{"compound": "CrNiSe2", "space_group": "P-3m1", "system": "Bi substituting for Se, 1 in 18", "method": "r2SCAN", "remark": "doubtful: it includes the strain energy of another functional's geometry", "energy of substitution [eV]": 2.36}
{"compound": "SnC3O8", "space_group": "C2", "system": "Ge substituting for C (site 2 of 2), 1 in 6", "method": "PBEsol", "remark": "doubtful", "energy of substitution [eV]": -2.49}
{"compound": "t-tellurium", "system": "bismuth substitutional (Bi_Te), 1 in 27", "method": "PBE+D3(BJ)", "remark": "doubtful", "energy of substitution [eV]": -0.24}
{"compound": "half-Heusler PtSbSc", "space_group": "F-43m, no. 216", "system": "substitutional calcium impurity at the scandium site (Ca_Sc), 1 in 16", "method": "PET-OMAD-S (machine-learned potential)", "energy of substitution [eV]": 0.75}
{"compound": "tritin tetranitride (Sn3N4)", "space_group": "P31c, no. 159", "system": "substitutional sulfur impurity at the nitrogen site (S_N) (site 4 of 4), 1 in 16", "method": "SevenNet-0+D3(BJ) (machine-learned potential)", "energy of substitution [eV]": -0.94}
{"compound": "MoSe3TaTe", "space_group": "P3m1, no. 156", "system": "substitutional scandium impurity at the molybdenum site (Sc_Mo), 1 in 4", "method": "PET-OMat-S (machine-learned potential)", "remark": "doubtful: it includes the strain energy of another functional's geometry", "energy of substitution [eV]": -0.74}
{"compound": "WHfS2Te2", "space_group": "P-6m2", "system": "P substituting for Te, 1 in 8", "method": "PET-MAD-S 1.6 (machine-learned potential)", "remark": "doubtful: it includes the strain energy of another functional's geometry", "energy of substitution [eV]": 0.11}
{"compound": "C3GeSi4", "space_group": "P-43m, no. 215", "system": "substitutional phosphorus impurity at the germanium site (P_Ge), 1 in 4", "method": "r2SCAN+rVV10", "remark": "doubtful: it includes the strain energy of another functional's geometry", "energy of substitution [eV]": -2.69}
{"compound": "ScPb2TaO6", "space_group": "Amm2", "system": "Sb substituting for Pb, 1 in 6", "method": "SevenNet-l3i5 (machine-learned potential)", "energy of substitution [eV]": 0.66}
{"compound": "ZrTiH4", "space_group": "C2/m", "system": "W substituting for Zr, 1 in 4", "method": "vdW-DF-C09", "remark": "doubtful: it includes the strain energy of another functional's geometry", "energy of substitution [eV]": 2.52}
{"compound": "D023 hafnium trialuminide", "system": "substitutional tantalum impurity at the hafnium site (Ta_Hf), 1 in 10", "method": "PBEsol", "remark": "doubtful: it includes the strain energy of another functional's geometry", "energy of substitution [eV]": 0.71}
{"compound": "NbW2MoSe8", "space_group": "Pmm2", "system": "S substituting for Se (site 1 of 4), 1 in 16", "method": "r2SCAN+D3(BJ)", "energy of substitution [eV]": -0.47}
{"compound": "NiPtSi2", "space_group": "Pmc21, no. 26", "system": "substitutional cobalt impurity at the nickel site (Co_Ni), 1 in 8", "method": "r2SCAN", "remark": "doubtful: it includes the strain energy of another functional's geometry", "energy of substitution [eV]": -0.12}
{"compound": "ordered Ga0.5Al0.5N", "space_group": "Pmc21, no. 26", "system": "substitutional zinc impurity at the aluminum site (Zn_Al), 1 in 8", "method": "PBE+D3", "remark": "doubtful: it includes the strain energy of another functional's geometry", "energy of substitution [eV]": 4.14}
{"compound": "C15 Zn2Zr", "space_group": "Fd-3m, no. 227", "system": "substitutional silver impurity at the zinc site (Ag_Zn), 1 in 16", "method": "PET-OMat-S (machine-learned potential)", "energy of substitution [eV]": 0.65}
{"compound": "ordered Hf0.25Zr0.75C", "space_group": "Pm-3m, no. 221", "system": "substitutional tungsten impurity at the hafnium site (W_Hf), 1 in 4", "method": "PET-OMAD-S (machine-learned potential)", "energy of substitution [eV]": 1.40}
{"compound": "ZnSnSi2O7", "space_group": "C2", "system": "B substituting for Si, 1 in 6", "method": "PET-OMat-S+D3(BJ) (machine-learned potential)", "energy of substitution [eV]": 3.73}
{"compound": "rock-salt yttrium monoantimonide", "space_group": "Fm-3m, no. 225", "system": "substitutional hafnium impurity at the yttrium site (Hf_Y), 1 in 16", "method": "PBE", "remark": "doubtful: it includes the strain energy of another functional's geometry", "energy of substitution [eV]": 1.65}
{"compound": "Cd3Mg3SSe5", "space_group": "P3m1", "system": "P substituting for Se (site 2 of 5), 1 in 20", "method": "PET-OMat-S (machine-learned potential)", "energy of substitution [eV]": 1.58}
{"compound": "Al2Ru", "space_group": "P4/mmm, no. 123", "system": "substitutional gallium impurity at the aluminum site (Ga_Al), 1 in 16", "method": "SevenNet-0 (machine-learned potential)", "energy of substitution [eV]": 0.16}
{"compound": "KMgP", "space_group": "P4/nmm, no. 129", "system": "substitutional barium impurity at the potassium site (Ba_K), 1 in 8", "method": "SevenNet-0 (machine-learned potential)", "energy of substitution [eV]": -0.97}
{"compound": "elemental sulfur (S)", "space_group": "P3121, no. 152", "system": "bismuth substitutional (Bi_S), 1 in 27", "method": "PET-OMat-S (machine-learned potential)", "energy of substitution [eV]": 0.37}
{"compound": "Cs2FI", "space_group": "P4/mbm, no. 127", "system": "substitutional sulfur impurity at the iodine site (S_I), 1 in 8", "method": "PBEsol", "energy of substitution [eV]": 2.59}
{"compound": "ordered WGe0.5Si1.5", "space_group": "P2/m, no. 10", "system": "substitutional antimony impurity at the germanium site (Sb_Ge), 1 in 4", "method": "WC", "remark": "doubtful: it includes the strain energy of another functional's geometry", "energy of substitution [eV]": 1.72}